{"compound": "monoclinic CaF12Mg7O2", "space_group": "Pm, No. 6", "method": "DFT-PBEsol", "energy of mixing ΔE_mix (reference states: Mg4OF6 and Ca4OF6, both in space group P42/nmc) [meV/atom]": 11.35}
{"compound": "orthorhombic Ca2F6Mg2O", "space_group": "Pmmn, No. 59", "method": "DFT (LDA)", "remark": "doubtful: the cell and its end members may not have kept one structure", "energy of mixing ΔE_mix (reference states: Mg4OF6 and Ca4OF6, both in space group P42/nmc) [meV/atom]": 41.49}